Calculated properties

Formula, Symmetry, System, Theory, Remark, Result
monoclinic ZrO2, P21/c, "H(i)–Mg(Zr) complex, charge 0, spin 1/2, about C1 symmetry, nucleus: O with 1 Mg at 2.12 Å and 3 Zr at 2.15 to 2.26 Å, 2.61 Å from the atom with the most spin", r²SCAN on HSE06 geometries, "this charge is never the stable one; the sign means little, as η is near 1", ¹⁷O CQ -0.93 MHz
theta-Al2O3, -, "Mg(Al)–Ga(Al) complex, charge +1, spin 1, on the Al site with 4 O at a mean 1.77 Å and the Al site with 6 O at a mean 1.93 Å, about C1 symmetry, nucleus: O with 2 Al at 1.83 to 1.97 Å and 1 Mg at 2.10 Å, 3.18 Å from the atom with the most spin", r²SCAN on HSE06 geometries, -, ¹⁷O CQ -9.83 MHz; local spin population from Voronoi analysis 0.613 electrons